First-principles data

[DFT-r2SCAN] Cs₂MgSnBr₆ (cesium magnesium tin bromide) (space group Fm3̄m, No. 225): mass density = 4.18 g/cm3, energy relative to competing phases = 25 meV per atom, atomization energy per atom = 3.03 eV atom⁻¹
[DFT-r2SCAN] CaPt2Au3 (space group P6/mmm): mass density = 14.41 g/cm3, energy relative to competing phases = 79 meV per atom, atomization energy per atom = 4.39 eV atom⁻¹, total DOS at the Fermi energy = 0.32 per eV per atom
[r2SCAN+rVV10] Ca₂AsCl (space group R3̄m, No. 166): mass density = 3.03 g/cm3, energy relative to competing phases = 24 meV per atom, atomization energy per atom = 4.15 eV atom⁻¹
[r2SCAN+rVV10] CsCdP (cesium cadmium phosphide) (space group Cmcm, No. 63): mass density = 4.22 g/cm3, atomization energy per atom = 2.23 eV atom⁻¹
[r2SCAN+rVV10] CaHgCl4 (space group P21/c): mass density = 3.90 g/cm3, atomization energy per atom = 3.15 eV atom⁻¹
[DFT-PBE] Y₅Si₃ (yttrium silicide) (space group P6₃/mcm, No. 193): mass density = 4.45 g/cm3, energy relative to competing phases = -43 meV per atom, atomization energy per atom = 5.06 eV atom⁻¹, total DOS at the Fermi energy = 0.58 per eV per atom [lab value: density 4.46 g/cm³ (Mn5Si3 type)]
[r2SCAN+rVV10] TaNCl₂ (space group Imm2, No. 44): mass density = 5.34 g/cm3, energy relative to competing phases = 439 meV per atom, atomization energy per atom = 5.02 eV atom⁻¹
[r2SCAN+rVV10] Cs₂TlPo₆ (space group I4/mmm, No. 139): mass density = 7.15 g/cm3, energy relative to competing phases = 46 meV per atom, atomization energy per atom = 2.54 eV atom⁻¹, total DOS at the Fermi energy = 0.32 per eV per atom